First-principles data

r2SCAN+rVV10 gives the band of the symmetric Ta-N stretch of NH bonded to three Ta (mixed with the skeletal bend at NH bonded to three Ta; 11 modes per cell) on θ-TaN(0001), with a full layer of NH in the places of the next N (0.9 nm² cell) (remark: such values missed their lab check in r2SCAN+rVV10; an idealized termination) a harmonic wavenumber (intensity-weighted mean) of 596 cm-1 and a harmonic wavenumber with D in place of H of 556 cm-1.
LAK on r2SCAN geometries predicts that an O atom (bonded to 1 Ga and 3 Zn at 1.86 to 2.08 Å) in amorphous phase of In-Ga-Zn-O with 2:1:3 cation stoichiometry (defect-free, quenched sample 5) (remark: such values missed their lab check; a learned potential made the glass) has a quadrupole coupling C_Q of ¹⁷O of -2.24 MHz.
HSE06 ΔSCF predicts that an Al atom (bonded to 1 H at 1.64 Å and 4 O at 1.82 to 1.92 Å; bonded to the added H; 2.5 Å into the amorphous Al2O3 from the interface) at interstitial H (charge -1; 3.1 Å into the amorphous Al2O3 from the interface) in a stack of non-crystalline ZrO2 layer over a non-crystalline Al2O3 underlayer (remark: atoms' shifts narrowly missed their lab check; one small model of the interface; includes a wider rearrangement of the stack; the frozen core made Al's shifts 12% off in test molecules) has a core-level Al 2p binding-energy shift (relative to the mean line inside the amorphous Al2O3 without the defect) of -0.88 eV.
r2SCAN+rVV10//rev-vdW-DF2 predicts that cyclo[CCHCHCHCHCH]* on Ir(100) (remark: the same calculation in rev-vdW-DF2 missed its lab check) has a formation energy (against CH4(g) and H2(g)) of 5.08 eV.
LAK on r2SCAN geometries predicts that an O atom (bonded to 1 In and 3 Zn at 1.94 to 2.24 Å) in amorphous indium-zinc oxide (1:2 In:Zn) (defect-free, quenched sample 5) (remark: such values missed their lab check; a learned potential made the glass) has a quadrupole coupling C_Q of ¹⁷O of -1.38 MHz.
PBEsol on HSE06 geometries predicts that the complex formed by Al substituting for Si and F substituting for O in tetragonal HfSiO4 in No. 141 (charge +1, spin 1/2, about C1 symmetry, nucleus: Si with 4 O at 1.63 Å, 3.28 Å from the atom with the most spin) (remark: the isotropic part lacks core polarization) has an isotropic ²⁹Si hyperfine coupling a of 4.24 MHz and an axial ²⁹Si hyperfine coupling b (A∥ = a + 2b) of -0.22 MHz.
r2SCAN+rVV10 predicts that the reaction Ga-O + NH3 → Ga-NH2 + H-O of one molecule with one Ga-O bond in vitreous Ga2O3 (at one 1.79 Å bond picked for a low transition state and for a low product, with the attacked Ga bonded to 4 O, and the leaving O to 2 Ga at an angle of 103° to the bond, with the molecule beside it, before it reacts) (remark: a learned potential made the glass; other bonds change too) has a Bader charge of the attacked Ga of 1.94 e, a Bader charge of the leaving O of -1.30 e, a Bader charge of the molecule's N of -1.31 e and a Bader charge of the transferred H of 0.53 e.
BEEF-vdW on rescaled rev-vdW-DF2 geometries gives substitutional Sc at a top-layer Ni site of the Ni-terminated δ-Ni2Si(100) surface (axes b < a < c) (remark: the same calculation in rev-vdW-DF2 missed its lab check on pure metals) a segregation energy (from the like site 4.4 Å deep, negative if this site is favored) of -1.07 eV.
transition-state theory with Eckart tunneling on r2SCAN-D4//ωB97X-D3(BJ) gives the gas-phase protolysis Ir(OH)2F4 + H2O → Ir(OH)3F3 + HF (remark: the same calculation in ωB97M-V missed its lab check on rates; strong spin-orbit coupling is left out) a log10 of the rate constant in cm³ molecule⁻¹ s⁻¹ (100 °C, high-pressure limit) of -36.2, a log10 of the rate constant in cm³ molecule⁻¹ s⁻¹ (200 °C, high-pressure limit) of -31.2, a log10 of the rate constant in cm³ molecule⁻¹ s⁻¹ (300 °C, high-pressure limit) of -27.9 and a log10 of the rate constant in cm³ molecule⁻¹ s⁻¹ (400 °C, high-pressure limit) of -25.6.
LAK gives Y_Hf in the TiN(001)/a-HfO2/TiN(001) stack with 5.2 excess O per nm² (2.8 Å from the electrode's outer plane at interface 1, at a site bonded to 1 N + 7 O, 8.6×10¹³ per cm²) (remark: one site in one model; only its sign was checked against measurements) a shift of the electron barrier (positive if the effective work function rises) of 0.12 eV.
HSE06 ΔSCF on r2SCAN+rVV10 geometries gives an N atom (bonded to 2 H and C) of intact adsorbed aniline on bare Si(111), with adatoms and rest atoms (2×2) (coverage 0.65 per nm²) (remark: not checked against measurements; the real surface's full reconstruction is left out) a core-level N 1s binding-energy shift (relative to N bonded to 2 H and C in gaseous aniline) of -1.14 eV.
PBEsol on HSE06 geometries predicts that the complex formed by F substituting for O and S substituting for O in monoclinic HfO2 in No. 14 (charge 0, spin 1/2, on the O site with 3 Hf at a mean 2.08 Å and the O site with 3 Hf at a mean 2.08 Å, about C1 symmetry, nucleus: Hf with 5 O at 2.12 to 2.20 Å, 1 F at 2.30 Å and 1 S at 2.40 Å, with the most spin) (remark: hardly checked against measurements for such a metal; this charge is never the stable one; the orbital term is left out, and may be large; the isotropic part lacks core polarization) has an isotropic ¹⁷⁷Hf hyperfine coupling a of -10.5 MHz and an axial ¹⁷⁷Hf hyperfine coupling b (A∥ = a + 2b) of -5.61 MHz.
detailed balance with unit sticking on rev-vdW-DF2 predicts that BHF2 adsorbed on Rh(100) (remark: this method missed its lab check on binding energies; some starts fell apart, so it may be short-lived) has a log10 of the desorption rate constant in s⁻¹ (200 °C) of 13.8, a log10 of the desorption rate constant in s⁻¹ (300 °C) of 13.8 and a log10 of the desorption rate constant in s⁻¹ (400 °C) of 13.7.
RPBE//rev-vdW-DF2 gives the reaction H2O* → OH* + H* on Mo(110) precovered with 1.7 PhEt per nm² (1.75 nm² cell, PhEt: ethylbenzene) (remark: not checked against measurements; the search may have missed a lower arrangement of the layer) a reaction energy (each species adsorbed separately) of -1.02 eV.
r2SCAN predicts that Hg substituting for Ti in rutile TiO2 (net spin 0 μB at charge 0 and 1 μB at charge -1, in a metastable form at charge 0) (remark: one charge is never the lowest (negative U); depends on the cell's size; such energies were too low in their lab check) has a vertical emission energy if radiative (electron capture at charge 0) of 1.12 eV.
r2SCAN+rVV10 gives the reaction Si-O + H2 → Si-H + H-O of one molecule with one Si-O bond in vitreous Si4O5N2 (at the bond with the lowest transition state found) (remark: barely checked against measurements; a learned potential made the glass; probably about 0.2 eV too low, to judge by coupled cluster on molecules) an activation barrier (from the molecule's lowest state beside the bond) of 0.82 eV.
LDA on r2SCAN+rVV10 geometries gives a shorted FeCAP made of (001)-oriented Pca21 Hf0.5Zr0.5O2 and (111)-oriented, tantalum-terminated TaN electrodes (8 cation planes thick, ordered alloy, rock-salt TaN strained to fit the film, abrupt single-domain model, polarization counted from cubic fluorite, with 1/2 O removed and 1/2 N added for each outermost cation at its top interface, polarized toward the top interface) (remark: the same calculation in HSE06 missed its lab check; an electrode reconstructed; a band edge is near the Fermi level in r2SCAN+rVV10, so carriers may spill into the film; electrons in the film probably pin an interface's barrier) an electron barrier (interface that the polarization points away from) of 0.72 eV, an electron barrier (interface that the polarization points toward) of 0.19 eV, a hole barrier (interface that the polarization points away from) of 3.25 eV and a hole barrier (interface that the polarization points toward) of 3.79 eV.
HSE06 on r2SCAN geometries gives an O atom (bonded to 2 Ga and 1 Zn; to 2 Ga and 2 Zn without the defect; 3.25 Å from the defect) at an O vacancy (charge 0; the missing O was bonded to 4 Zn; nearest metals Zn at 1.8 Å, Zn at 1.8 Å, Zn at 1.9 Å, Zn at 3.0 Å and Ga at 3.3 Å) in amorphous Ga-Zn oxide (Ga:Zn = 1:1) (remark: such values missed their lab check; a learned potential made the glass) a quadrupole coupling C_Q of ¹⁷O of 3.40 MHz.
LAK with a full core hole on r2SCAN geometries gives an O atom (neighbours Ga at 1.87 Å (which has 5 O), Ga at 1.96 Å (5 O), Ga at 1.99 Å (5 O)) in amorphous indium-gallium oxide (1:5 In:Ga) (defect-free, quenched sample 4, 1 eV broadening, energy scale calibrated to ZnO's measured peak) (remark: not checked against measurements; a learned potential made the glass) a peak cross-section of the O K-edge absorption (1st of 3 peaks) of 1.27 Mb, a peak cross-section of the O K-edge absorption (2nd of 3 peaks) of 0.83 Mb and a peak cross-section of the O K-edge absorption (3rd of 3 peaks) of 0.39 Mb.
PBE0-D3(BJ)/SMD//B3LYP-D4 gives the aq. reaction forming InF(NH2)2(NH3) plus In(NH2)3(NH3) from HF plus In(NH2)2(NH3)(NHIn(NH2)2(NH3)) (undissociated molecules at 1 mol/L in pure water, no explicit solvent) (remark: checked against only a few measurements; the continuum hydrates HF too weakly) a Gibbs energy of reaction at 25 °C of -68.1 kJ/mol.
transition-state theory on RPBE//r2SCAN+rVV10 predicts that the reaction O-GeMe3* + H → O-GeMe2* + CH4 (ligand's removal by a hydrogen atom; following O-H* + GeMe4 → O-GeMe3* + CH4; the grafted Ge is bonded to one O of the surface) on (101) face of α-cristobalite (SiO2) bearing 4.9 single silanols (≡Si–OH) per square nanometre (1.63 nm² cell) (remark: not checked against measurements) has a log10 of the rate of crossing the barrier in s⁻¹ (from the gas at 1 Torr, per free site, 100 °C) of -3.6, a log10 of the rate of crossing the barrier in s⁻¹ (from the gas at 1 Torr, per free site, 200 °C) of -1.8, a log10 of the rate of crossing the barrier in s⁻¹ (from the gas at 1 Torr, per free site, 300 °C) of -0.6 and a log10 of the rate of crossing the barrier in s⁻¹ (from the gas at 1 Torr, per free site, 400 °C) of 0.2.
r2SCAN+rVV10 gives ZrO2 (polar orthorhombic Pca2₁) doped with Ga on 6.25% of the cation sublattice and charge-balanced by vacancies on 1.56% of O sites (clamped to the polar phase's (001) plane at +3% biaxial strain, in its own lowest orientation, one quasi-random Zr30Ga2O63 cell) (remark: not checked against measurements; the polar phase is strongly distorted) an energy relative to the polar Pca21 film of -18.5 meV per formula unit.
harmonic transition-state theory on RPBE//rev-vdW-DF2 predicts that the reaction Hf(NH3)CpCl3* → Hf(HCl)(NH2)CpCl2* on Hf/N-terminated HfN(100) (remark: an adsorbate's ring lies on the surface, and has nearly left its metal; the barrier may be far too high, as the path may not begin at the reactant's lowest pose; a reactant or product has no intact minimum; further bonds break past the saddle) has a log10 of the forward rate constant in s⁻¹ (200 °C) of -7.8, a log10 of the forward rate constant in s⁻¹ (300 °C) of -4.4 and a log10 of the forward rate constant in s⁻¹ (400 °C) of -2.0.
r2SCAN+rVV10 gives one Kr atom in vitreous MgSiO3 (at one cell's bottleneck, in a ring of 3 Mg, 3 Si and 6 O atoms, centred 1.19 Å from the nearest atom of the undisturbed glass, closest contact Kr to Mg 2.59 Å, at the transition state) (remark: a learned potential made the glass; bonds of the glass change; a lower path may be missing) a harmonic wavenumber of the guest with the glass held still (highest mode) of 190 cm-1 and a harmonic wavenumber of the guest with the glass held still (2nd highest mode) of 170 cm-1.